First-principles data

With PBEsol, we obtain for Fe4NiGa5 (P4/mmm, #123) a mean atomic volume of 11.8 Å³/atom.